{"compound": "the aqueous oxidation of the Si-Si bond of SiH2(OH)-SiH2PH2 (a cluster model of phosphorus-doped silicon) by H2O2", "system": "3 further explicit waters, etchant at 1 mol/L, an alternative to the lowest path found, multistep oxidation", "method": "LC-ωPBE-D3(BJ)/SMD//B3LYP-D4", "remark": "this method missed its lab check", "Gibbs energy barrier at 25 °C (largest rise from the reactants or any minimum reached first) [kJ/mol]": 120.9}
{"compound": "cleavage of the Ti–O bond of the titanium silicate cluster model Ti(OH)3-OSi(OH)3 by HF2⁻ in water", "system": "3 additional explicit waters, etchant concentration 1 mol/L, via initial coordination of the entering group to the metal", "method": "r2SCAN-D4/SMD//B3LYP-D4", "remark": "this method missed its lab check; the metal has fewer neighbors than in many solids, so may react far more easily than its film; the metal may hold too few waters; ωB97M-V's barriers on metals are below measured ones; forms with a further bridge, which can be much lower, were left out", "Gibbs energy barrier at 25 °C (largest rise from the reactants or any minimum reached first) [kJ/mol]": 42.3, "log10 of the Eyring rate per bond in s⁻¹ (25 °C, 1 mol/L of etchant)": 5.4}